First-principles data

We ran r2SCAN on orthorhombic Ti3Ba3O8 (space group Cmcm) and found that its net magnetization is 0.14 μB per atom.
We ran r2SCAN on PbTeO3 (space group P41) and found that its rigidity modulus is 21 GPa and its Young modulus is 53 GPa.
When the neutral Mg vacancy (V_Mg) in cubic Ag13Mg14 (space group Pm-3m) is calculated with r2SCAN, the change in net magnetic moment per vacancy is 0.00 Bohr magnetons.
When monoclinic SrB2S4 (space group P21/c) is calculated with r²SCAN, averaged at 300 K, over all directions, the avg. m_h* is 1.66 m_e.
When monoclinic Ni5Ge3 (space group C2/c) is calculated with r2SCAN (remark: another defect is cheaper), the lowest E_f (antisite pair) is 2.15 eV.
We ran HSE06 on orthorhombic SbAsTe3 (space group Pnma) and found that its calculated minimum direct band gap is 0.80 eV and its calculated band-gap energy (incl. SOC) is 0.55 eV.
We ran r²SCAN+rVV10 on orthorhombic Sn3Hg5Ba2 (space group Ibam) and found that its net magnetization is 0.00 μB per atom.
We ran r2SCAN on monoclinic HgY2O4 (space group C2/m) and found that its bulk modulus B is 122 GPa.
When tetragonal Sn4SbTe3(101) (space group I4/mmm) is calculated with r²SCAN+rVV10, the work function Φ is 4.51 eV.
When Li2Ga7 (space group R3m) is calculated with r2SCAN, the bulk modulus B is 55 GPa.
We ran HSEsol on tetragonal GaZn8RhSi6Sb16 (space group I-4) (NM calculation) and found that its ρ_calc is 5.46 g/cm3.
We ran HSE06 on trigonal CdNa2S2 (space group P3m1) and found that its calculated band gap E_g is 2.01 eV.
When triclinic ordered BaSr0.125Ca0.875MoF7(02-1) (space group P1) is calculated with r²SCAN+U, the surface energy γ is 0.54 J m-2.
When orthorhombic Rh5V2Ge (space group Pbam) is calculated with r2SCAN, the net magnetization is 0.00 μB per atom.
We ran HSE06 on In2Te5(I) and found that its calculated band gap E_g is 1.30 eV.
When orthorhombic GdCa2O3 (space group Immm) is calculated with r²SCAN+rVV10, the rigidity modulus is 85 GPa and the Young modulus is 210 GPa.